DFT results

r2SCAN+rVV10 run on bare monoclinic HfO2(001), Ga atom (bonded to 3 C, and to O of the surface) of intact adsorbed GaMe3, coverage 0.95 per nm² (remark: the surface is metastable, as it has a lower form) finished: d_min(Ga–C) = 1.95 Å, longest Ga–C bond length = 2.12 Å, Ga(adsorbate)-O(surface) bond distance = 1.96 Å, height along the surface normal, measured from the adsorbate-free slab's topmost heavy atom = 1.6 Å